First-principles data

formula & system & functional & remark & result \\
\hline
glassy ZrO$_{2}$–SiO$_{2}$–Al$_{2}$O$_{3}$–TiO$_{2}$ (69.5 mol% ZrO$_{2}$, 15.8 mol% SiO$_{2}$, 5.3 mol% Al$_{2}$O$_{3}$, 9.5 mol% TiO$_{2}$) & - & r2SCAN+rVV10 & a learned potential made the glass & harmonic vibrational heat capacity per unit mass at 100 K 0.189 J/(g K); harmonic vibrational heat capacity per unit mass at 150 K 0.302 J/(g K); harmonic vibrational heat capacity per unit mass at 200 K 0.393 J/(g K); harmonic vibrational heat capacity per unit mass at 250 K 0.462 J/(g K); harmonic vibrational heat capacity per unit mass at 300 K 0.514 J/(g K); harmonic vibrational heat capacity per unit mass at 400 K 0.582 J/(g K) \\
glassy Al$_{0.82}$Si$_{0.12}$Hf$_{0.06}$O$_{0.64}$N$_{0.64}$ & - & r2SCAN+rVV10 & a learned potential made the glass & mass density 3.63 g/cc \\
amorphous Hf54Si36Al10 oxide & - & r2SCAN+rVV10 & a learned potential made the glass; this method failed its lab check; its conductivities tend to be low & AF thermal conductivity at 100 K 0.331 W m-1 K-1; AF thermal conductivity at 150 K 0.456 W m-1 K-1; AF thermal conductivity at 200 K 0.549 W m-1 K-1; AF thermal conductivity at 250 K 0.620 W m-1 K-1; AF thermal conductivity at 400 K 0.743 W m-1 K-1; AF thermal conductivity at 500 K 0.786 W m-1 K-1 \\
amorphous B50Y32Al18 oxide & - & r2SCAN+rVV10 & a learned potential made the glass; this method failed its lab check; its conductivities tend to be low & κ$_{AF}$(300 K) 0.707 W m-1 K-1; heat diffusivity at 300 K 0.325 mm²/s \\
glassy O$_{66.67}$Si$_{33.33}$ & Si-site Zr, arithmetic mean over sites & DFT-HSE06 & this method failed its lab check; a learned potential made the glass; HSE06 spreads holes too much in silica & E(+1/0) - E$_{VBM}$ 0.08 eV; E$_{CBM}$ - E(+1/0) 7.41 eV; E(0/-1) - E$_{VBM}$ 7.13 eV; E$_{CBM}$ - E(0/-1) 0.36 eV \\
glassy TiO$_{2}$–Nb$_{2}$O$_{5}$–PbO (86 mol% TiO$_{2}$, 7.5 mol% Nb$_{2}$O$_{5}$, 6.5 mol% PbO) & - & r2SCAN+rVV10 & a learned potential made the glass & glass-limit thermal conductivity at 300 K from Cahill's formula 1.1 W m-1 K-1; glass-limit thermal conductivity from Cahill's formula for T ≫ Θ$_{D}$ 1.3 W m-1 K-1; longitudinal speed of sound 5.94 km s⁻¹; transverse sound velocity 3.18 km s⁻¹ \\
glassy Ga$_{2}$O$_{3}$-In$_{2}$O$_{3}$-ZnO (molar ratio 29.7:26.6:43.8) & - & r2SCAN+rVV10 & a learned potential made the glass & mass density 5.84 g/cc \\
amorphous Ni51Ta24Zr14P11 & - & DFT-r2SCAN & a learned potential made the glass; not converged & 300 K thermopower 2.4 μV/K \\
glassy SiO$_{2}$–B$_{2}$O$_{3}$–Al$_{2}$O$_{3}$–ZnO (49.7 mol% SiO$_{2}$, 18.1 mol% B$_{2}$O$_{3}$, 16.1 mol% Al$_{2}$O$_{3}$, 16.1 mol% ZnO) & - & DFT-r2SCAN & a learned potential made the glass & DC dielectric constant 5.463 \\
glassy O$_{66.67}$Ti$_{33.33}$ & Ti-site Bi & DFT-HSE06 & this method failed its lab check; a learned potential made the glass; the carrier often lies away from the defect & SD of the (-1/-2) level above E$_{V}$ over sites 0.10 eV \\
glassy Ga$_{19}$S$_{81}$ (at.%) & - & r2SCAN+rVV10 & a learned potential made the glass & mass density 2.600 g/cc; modulus of elasticity 18.836 GPa; ⟨CN⟩ 2.502; average bond length 2.205 Å; ΔE$_{f}$ -0.223 eV/atom \\
glassy In$_{2}$O$_{3}$–ZrO$_{2}$–HfO$_{2}$ (66.7 mol% In$_{2}$O$_{3}$, 20 mol% ZrO$_{2}$, 13.3 mol% HfO$_{2}$) & - & r2SCAN+rVV10 & a learned potential made the glass & mass density 6.92 g/cc \\
glassy SnO$_{2}$-Ga$_{2}$O$_{3}$-In$_{2}$O$_{3}$ (molar ratio 73.4:22.2:4.4) & - & r2SCAN+rVV10 & a learned potential made the glass & glass-limit thermal conductivity at 300 K from Cahill's formula 1.0 W m-1 K-1; glass-limit thermal conductivity from Cahill's formula for T ≫ Θ$_{D}$ 1.1 W m-1 K-1; longitudinal speed of sound 5.38 km s⁻¹; transverse sound velocity 2.83 km s⁻¹ \\
glassy HfO$_{2}$–Ta$_{2}$O$_{5}$–Lu$_{2}$O$_{3}$ (60.1 mol% HfO$_{2}$, 21 mol% Ta$_{2}$O$_{5}$, 18.9 mol% Lu$_{2}$O$_{3}$) & - & r2SCAN+rVV10 & a learned potential made the glass & mass density 8.99 g/cc \\
glassy Ge$_{31}$Si$_{14}$As$_{14}$Se$_{32.8}$S$_{8.2}$ (at.%) & - & r2SCAN+D3 & a learned potential made the glass & theoretical band gap E$_{g}$ excluding band-tail states 1.506 eV \\
glassy SiO$_{2}$–Na$_{2}$O–TiO$_{2}$ (69 mol% SiO$_{2}$, 14.9 mol% Na$_{2}$O, 16.1 mol% TiO$_{2}$) & - & r2SCAN with HSE06's shift & a learned potential made the glass & theoretical optical band gap E$_{g}$ from the Tauc plot 4.391 eV; RI at 633 nm 1.587 \\